r2SCAN gives ordered ZnTe$_{0.25}$Se$_{0.75}$ [P$\bar{4}$3m] a rms displacement along one axis (Zn, 0 K) of 4.9 pm, a rms displacement along one axis (Zn, 300 K) of 11.5 pm, a rms displacement along one axis (Se, 0 K) of 4.2 pm, a rms displacement along one axis (Se, 300 K) of 9.8 pm, a rms displacement along one axis (Te, 0 K) of 3.8 pm and a rms displacement along one axis (Te, 300 K) of 9.7 pm.
r2SCAN gives wurtzite BP [P63mc] a rms displacement along one axis (B, 0 K) of 5.1 pm, a rms displacement along one axis (B, 300 K) of 6.0 pm, a rms displacement along one axis (P, 0 K) of 3.9 pm and a rms displacement along one axis (P, 300 K) of 5.2 pm.